Calculated properties

an Al1 Bi2 Ir3(0001) slab (space group P-62m) was studied in r²SCAN, where its γ_surf equals 0.36 J/m2. an Al2 Ga1 Si3 Tc3(001) slab (space group Pmmn) was studied in r²SCAN, where its γ_surf equals 1.85 J/m2. Within r²SCAN, a Cu4 La9 O18 Pd5(001) slab (space group P4/mmm) is found to have a γ_surf of 0.31 J/m2. Within r²SCAN, a half-Heusler ZrCoSb(210) slab (no spin) is found to have a γ_surf of 2.03 J/m2. Within r²SCAN, the (11-20) surface of FeCoSi2 (space group R3) is found to have a γ_surf of 2.21 J/m2. The (11-2) surface of CsTlZnSiTe4 (space group C2/c) was studied in r²SCAN, where its γ_surf equals 0.13 J/m2. a Ge1 Mn1 N2(112) slab (space group I-42d) was studied in r²SCAN (remark: may be polar), where its γ_surf equals 1.79 J/m2. an Al1 Bi2 Ga2 In1 Sb2(0001) slab (space group R3m) was studied in r²SCAN, where its γ_surf equals 0.50 J/m2. a Cu1 Fe2 Ni3(311) slab (space group Cmmm) was studied in r²SCAN, where its γ_surf equals 2.02 J/m2. a half-Heusler HfCoSb(100) slab (space group F-43m) (no spin) was studied in r²SCAN, where its γ_surf equals 2.14 J/m2. an In4 Mg1 Se7(101) slab (space group C2) was studied in r²SCAN, where its γ_surf equals 0.44 J/m2. Within r²SCAN, a normal spinel MgIn2O4(210) slab is found to have a γ_surf of 1.47 J/m2. a Bi2 I3 P1 Te3(10-12) slab (space group P31m) was studied in r2SCAN+rVV10 (remark: perhaps lowered by a distortion), where its γ_surf equals 0.31 J/m2. Within r2SCAN+rVV10, a Hf1 O8 Ti3(010) slab (space group Cm) is found to have a γ_surf of 0.96 J/m2. Within r²SCAN, a B1 Bi1 O3(10-1) slab (space group Cc) is found to have a γ_surf of 0.43 J/m2. Within r2SCAN+rVV10, a S6 Ta3 Y1(0001) slab (space group P6_322) (remark: may be polar) is found to have a γ_surf of 1.48 J/m2. The (112) surface of CsAgF2 (space group P4/mmm) was studied in r²SCAN (remark: may be polar), where its γ_surf equals 0.59 J/m2. Within r²SCAN, the (110) surface of KAuO2 (space group Pmmm) is found to have a γ_surf of 0.31 J/m2. Within r2SCAN+D4, an As1 Cl1 O1(001) slab (space group P2_12_12_1) is found to have a γ_surf of 0.12 J/m2. Within r2SCAN+U, a Ba2 Fe1 O6 Sb1(311) slab (space group Fm-3m) is found to have a γ_surf of 1.20 J/m2. an Al2 N1 Pt1 Zr3(111) slab (space group Fd-3m) was studied in GGA-PBEsol, where its γ_surf equals 2.07 J/m2. Within r²SCAN, a Sb1 Tl1(100) slab (space group Fm-3m) (remark: perhaps lowered by a distortion) is found to have a γ_surf of 0.28 J/m2. Within r²SCAN, a B2 Ta5 W4(151) slab (space group Cmmm) is found to have a γ_surf of 3.55 J/m2. Within r²SCAN, a Ge1 Mg1(201) slab (space group P4/mmm) (remark: perhaps lowered by a distortion) is found to have a γ_surf of 0.49 J/m2. The (11-23) surface of LiBeSb (space group R3m) was studied in r2SCAN+rVV10, where its γ_surf equals 0.95 J/m2. Within r²SCAN, the (100) surface of ZnHfN2 (space group Pna21) is found to have a γ_surf of 1.78 J/m2. Within r²SCAN, a Cl1 Cu2 S1(100) slab (space group P-4m2) is found to have a γ_surf of 0.38 J/m2. Within r²SCAN, the (001) surface of InNbO2F (space group P4/mmm) is found to have a γ_surf of 0.27 J/m2. a C2 In1 Y3(130) slab (space group Cmcm) was studied in r²SCAN, where its γ_surf equals 0.95 J/m2. Within r²SCAN, a perovskite CaRuO3(101) slab is found to have a γ_surf of 1.45 J/m2. Within r²SCAN, an As1 Ir1 Li2(331) slab (space group F-43m) is found to have a γ_surf of 0.53 J/m2. an O3 Pb1 Ti1(0001) slab (space group R3m) was studied in r²SCAN (remark: may be polar), where its γ_surf equals 1.05 J/m2.